Simulation summary

* InGaZnO$_{4}$ (indium gallium zinc oxide) [P2/m, #10], v$_{O}$-v$_{In}$ associate, with its cations ordered, on the In site with 6 O neighbours at a mean 2.19 Å and the O site with 3 In + 1 Zn neighbours at a mean 2.12 Å, net spin 1 μB at charge 0 and 0 μB at charge -1: DD-r2SCAN (remark: such barriers missed their lab check, and real ones can be far lower) classical capture barrier from the configuration-coordinate curves (electron capture at charge 0) 0.19 eV, Marcus capture barrier (electron capture at charge 0) 0.23 eV, Marcus capture barrier (hole capture at charge -1) 0.06 eV